Calculated properties

We ran harmonic transition-state theory on optB88-vdW//rev-vdW-DF2 on the reaction Zr(N(CH3)2)2(Cp)* → Zr(N(CH3)2)2* + (Cp)* on Al-terminated D023-ZrAl3(110) (remark: the same calculation in rev-vdW-DF2 missed its lab check on barriers; the saddle has no imaginary mode on a rigid slab) and found that its log₁₀ of the forward rate constant kf (s⁻¹) at 200 °C is -10.5, its log₁₀ of the forward rate constant kf (s⁻¹) at 300 °C is -6.3, its log₁₀ of the forward rate constant kf (s⁻¹) at 400 °C is -3.3 and its log10 of the reverse reaction rate per site in s⁻¹ at unit coverages and 300 °C is -1.2.

We ran r2SCAN+rVV10 + transition-state theory with a kT/h prefactor on an O vacancy in the near-interface region of SiO2 on strained Si0.5Ge0.5(001) (matched to Si) (5.7 Å into the amorphous SiO2 from interface 1, total charge 0, reaction: Si-Si + HF → Si-F + H-Si) (remark: one path at one site in one model; not checked against measurements) and found that its log10 of the ZPE-corrected reverse rate constant in s⁻¹ at 125 °C is -32.9 and its log10 of the ZPE-corrected reverse rate constant in s⁻¹ at 400 °C is -14.0.

We ran r2SCAN+rVV10 on a single Mo adatom on monolayer 1T-PtSe2 (remark: this method missed its lab check on metal adatoms; the adatom is metastable, as it's lower once it enters or rearranges the surface) and found that its ΔE_ads from the free atom (negative = exothermic) is -2.534 eV.

We ran r2SCAN+rVV10 on the 5-cation-layer free-standing (111) slab of cubic P-43m ZrO2 (at -4.5% biaxial strain, bare, held to its symmetry) (remark: not checked against measurements; keeps its phase only while its symmetry is held) and found that its mean d(M–O_3c) at the P⁺ surface is 2.15 Å, its average Bader charge of 3-fold coordinated O on the positive polar surface is -1.33 e, its mean d(M–O_4c) at the P⁺ surface is 2.17 Å and its average Bader charge of 4-fold coordinated O on the positive polar surface is -1.35 e.